[HSE06] tetragonal Cu1 Pt9 Sn2 (space group P4/mmm, tetragonal), point defect Ir_Pt (site 4 of 4), 1/18 substitution: substitution energy = 0.7 eV
[LDA] monoclinic S7 Y5 (space group C2/m, monoclinic), point defect S_i⁰, 36-atom cell, S-rich growth conditions (remark: doubtful: it includes the strain energy of another functional's geometry): formation energy = -1.2 eV
[LDA+U] monoclinic Li2 Na2 Np1 O5 (space group Cm, monoclinic), point defect Pt_Na (site 1 of 2), 1/8 substitution: net spin moment of the cell = 5 μB
[MACE-MPA-0 (machine-learned potential)] trigonal Co5 Ir3 Ni2 (space group P3m1, trigonal): elastic constant C44 = 85.58 GPa, Poisson's ratio (Hill average) = 0.307
[optB88-vdW] Y2CuGa (space group Fm-3m): density of states within about 0.2 eV of the Fermi level = 0.777 states/eV per atom, mean Fermi velocity = 2.247 10⁵ m/s
[HSE06] TiTa5C3 (space group R3), Mo substituting for Ta (site 2 of 3), 1 in 20: density of states within about 0.4 eV of the Fermi level = 0.245 states/eV per atom
[PBEsol] PuTe2 (space group P4/nmm), neutral Te vacancy (8-fold site), 24-atom cell: density of states within about 0.4 eV of the Fermi level = 2.331 states/eV per atom, spin polarisation near the Fermi level = 90.71 %, largest spin moment on one atom = 4.970 μB
[r²SCAN+D3(BJ)+SOC] rhombohedral Hf1 S6 Sn1 Zr1 (space group R3, rhombohedral), two-dimensional structure, 1 ML: formation energy = -1.3 eV/atom
[LAK] tetragonal Cl4 Cs2 Mg1 (space group I4/mmm, tetragonal) (remark: doubtful: it includes the strain energy of another functional's geometry): formation energy = -2.3 eV/atom
[SOGGA] orthorhombic Cu2 Ge1 S2 Te2 Zn1 (space group Fmm2, orthorhombic), point defect V_Ge⁰, 32-atom supercell, elemental reference states (remark: doubtful: it includes the strain energy of another functional's geometry): formation energy = 1.5 eV
[PBEsol] orthorhombic C1 Ge3 (010) (space group Imm2, orthorhombic), t_film = 11.8 Å (remark: doubtful): density of states within about 0.2 eV of the Fermi level = 0.382 states/eV per atom
[optB88-vdW] stannite Cu2HgGeS4 (space group I-42m), Se substituting for Ge, 1 in 5: computed widest gap near the Fermi level = 0.345 eV, computed gap between filled and empty levels = 0.345 eV [experimental value: undoped Cu2HgGeS4 (high-temperature orthorhombic, Pmn21): band gap 1.6 eV]